DFT results

When the reaction of HF with Si(OH)2F–OSiH3 (model compound for SiO2) that cleaves the Si–O linkage in aqueous solution (1 M etchant, 2 more waters treated explicitly, associative channel) is calculated with ωB97M-V/SMD//B3LYP-D4 (remark: this method missed its lab check), the electronic energy of the reactant complex relative to the isolated reactants is -38.8 kJ/mol, the electronic energy ΔE of transition state 1 (2 hydrogen transfers and Si–F bond formation) referenced to the free reactants is -18.0 kJ/mol, the ΔE_elec of the first intermediate (adduct) vs. separated reactants is -42.1 kJ/mol, the electronic energy of TS2 (H transfer) relative to the separated reactants is -28.6 kJ/mol, the ΔEel(separated reactants → adduct IM2) is -33.7 kJ/mol and the ΔE(TS3, Si–O cleavage) relative to isolated reactants is -28.4 kJ/mol.
We ran ωB97M-V/C-PCM//B3LYP-D4 on neutral Si–O bond hydrolysis in Si(OH)2F–OSi(OH)3 (SiO2 cluster model) in water (in neat water with 6 additional explicit waters, associative route) (remark: this method missed its lab check) and found that its ΔG of the product complex vs. separated reactants (25 °C) is 16.4 kJ/mol.
When the transition state for diffusion of H into the Si-terminated TaSi2(10-12) surface (the most weakly bound atom of an adsorbed layer of 9.8 H atoms/nm² (10 per cell), with the others left on the surface, between its most stable site up to 2.15 Å deep and that 2.15 to 4.3 Å deep) is calculated with rev-vdW-DF2 (remark: the saddle leads to a state with another adatom moved), the vertical position of H above the clean surface's outermost atoms is -1.20 angstrom, the minimum H–Si interatomic distance is 1.70 angstrom, the minimum H–Ta interatomic distance is 1.84 angstrom, the r(H···H) to the closest other H in the layer is 2.21 angstrom and the H Bader charge is -0.69 e.
We ran HSE06 on a Ca-for-Al substitution paired with a Hf-for-Al substitution in sapphire (aluminum(III) oxide) (charge +2, spin 1, about C1 symmetry, nucleus: Ca with 6 O at 2.06 to 2.38 Å, part of the defect, 4.13 Å from the atom with the most spin) and found that its ⁴³Ca quadrupolar coupling constant CQ is 4.59 MHz, its asymmetry parameter of the electric-field-gradient (EFG) tensor is 0.86, its net spin within the atom's Voronoi cell is 0.030 electrons, its PAW-sphere s spin population of the atom is 0.008 electrons, its net p-electron spin within the atom's projector augmented-wave sphere is 0.010 electrons and its Nd↑ − Nd↓ in the atom's PAW sphere is 0.018 electrons.
When the band of the wag of SiH2 bonded to two Ge (one mode per cell) at the reacting site before the step SiH2* → Si* + H2(g) (bridging the two atoms of one dimer (Ge and Ge)) on otherwise H-covered Si(001)-2×1, with its top layer of Ge (2.4 nm² cell) is calculated with PBEsol (remark: not checked against measurements; rough, from few k-points), the IR intensity per cell summed over both in-plane directions is 66 km/mol.
We ran HISS on a C₃≡Si• centre near the nitrided SiO2/4H-SiC interfaces on the polar faces (0.7 Å into the 4H-SiC from interface 1, the Si face, (0001), of 4H-SiC against nitrided SiO2, total charge 0, reaction: Si-H → H in one of that atom's back bonds) (remark: one path at one site in one model; the same calculation in HSE06 missed its lab check) and found that its activation barrier in the forward direction is 3.60 eV, its ETS − EFS is 0.20 eV and its energy of reaction (final minus initial state) is 3.40 eV.
When an Al-for-Si substitution paired with an O-site vacancy in α-quartz silicon(IV) oxide in P3_221, No. 154 (total magnetization (μB): 1 for q = 0, 0 for q = -1) is calculated with r2SCAN (remark: one charge is never the lowest (negative U); this method missed its lab check), the acceptor ionization energy (0/1−) is 2.81 eV and the (0/1−) charge transition level below the CBM is 3.80 eV.
We ran r2SCAN+rVV10 on the etch step (*Ge)2(*GeH)Ge(NH2) + H2O(g) → (*Ge)2Ge(NH2)(OH) + *GeH2 (H2O breaking the Ge-Ge dimer bond) on Ge(100)(2×1) with two H atoms per dimer (one on each Ge) (in-plane cell area of 1.28 nm²) and found that its length of the new germanium–oxygen bond in the reaction product is 1.81 angstrom and its length of the new germanium–hydrogen bond in the reaction product is 1.52 angstrom.
We ran ωB97X-D3(BJ) on the product complex for the gas-phase ligand-exchange reaction RuF5 + Al(CH3)2Cl → RuClF4 + Al(CH3)2F (spin multiplicity 4) and found that its Al-F internuclear distance for the bond formed in going from reactants to products is 1.69 angstrom and its Mayer bond order of the new Al–F bond made by the reaction is 0.89.
When a gain peak (mostly the umbrella of CH3 bonded to Al) in the infrared difference spectrum (after less before, reacting groups only, field normal to the surface, 20 cm-1 line width) of the step O-H* + AlMe3 → O-AlMe2* + CH4 on OH-covered monoclinic HfO2(-111) (2.3 terminal OH nm⁻², 2.3 bridging OH nm⁻²) (simulation cell of 1.3 nm²) is calculated with r2SCAN+rVV10 (remark: such values missed their lab check in r2SCAN+rVV10; the product may have lower forms), the harmonic vibrational wavenumber ν̃ is 1211 1/cm.
When a C-on-Si antisite paired with an O-for-C substitution in 4H-carborundum in P6_3mc, No. 186 (4H polytype, charge +1, Cs symmetry, local vibrational mode: the 3rd highest of 3, mostly of atoms other than the defect's C and O, in a phonon gap) is calculated with r2SCAN, the fraction of the mode's kinetic energy on one C atom 1.57 Å from the defect C atom is 0.20, the fraction of the mode's kinetic energy on one C atom 1.58 Å from the defect C (larger fraction of 2 such atoms) is 0.12, the squared amplitude of the normalised mass-weighted eigenvector on a nearby C atom (highest value among 3 such atoms) is 0.10, the fraction of the mode's kinetic energy on a nearby C atom (2nd largest contribution among 3 such atoms) is 0.10, the kinetic energy distribution (KED) fraction of the mode for C at 1.58 Å from the defect C (lower-share atom of 2) is 0.07 and the fraction of the mode's kinetic energy on a nearby C atom (3rd largest contribution among 3 such atoms) is 0.03.
We ran r2SCAN on Co on Al's site in rhombohedral LaAlO3 in R-3c (net spin 0 μB at charge 0 and 1 μB at charge -1, in a metastable form at charge -1) (remark: a lower electronic state was found; from an extrapolated curve; such barriers missed their lab check, and real ones can be far lower) and found that its ΔEb for electron capture, q = 0 (classical, from potential energy curves along the configuration coordinate) is 0.03 eV.